According to PBEsol, ZnCdMgTe2Se (space group C2) has a longitudinal speed of sound in a polycrystal of 3.628 km/s, a transverse speed of sound in a polycrystal of 1.773 km/s and an elastic Debye temperature of 191.9 K.
At the PET-MAD-S 1.6 (machine-learned potential) level, RhZrLiGe (space group F-43m) shows a longitudinal speed of sound in a polycrystal of 4.950 km/s, a transverse speed of sound in a polycrystal of 2.323 km/s and an elastic Debye temperature of 313.8 K.
At the SG4 level, Hg3PbTe4 (space group P-43m) shows a longitudinal speed of sound in a polycrystal of 2.402 km/s, a transverse speed of sound in a polycrystal of 0.773 km/s and an elastic Debye temperature of 78.23 K.
According to PBEsol, In6Zn3HfLa2 (space group C2/m) has a longitudinal speed of sound in a polycrystal of 3.848 km/s, a transverse speed of sound in a polycrystal of 2.198 km/s and an elastic Debye temperature of 257.5 K.